First-principles data

According to r²SCAN+rVV10, BiIn2GaI6 [#146] has a number of electrons in occupied 6s states per Bi atom of 2.0, an occupied Bi 6s band center relative to the valence band maximum of -11.27 eV, a number of electrons in occupied 6p states per Bi atom of 2.3, a number of electrons in occupied 5s states per In atom of 2.0, an occupied In 5s band center relative to the valence band maximum of -3.26 eV and a number of electrons in occupied 5p states per In atom of 0.9.

According to r²SCAN+U, β-Na2MnP2O7 has a number of electrons in occupied 3d states per Mn atom of 5.2, an occupied Mn 3d band center relative to the valence band maximum of -2.12 eV, a number of electrons in occupied 3p states per P atom of 1.1, an occupied P 3p band center relative to the valence band maximum of -6.47 eV, a number of electrons in occupied 2p states per O atom of 5.1 and an occupied O 2p band center relative to the valence band maximum of -4.19 eV.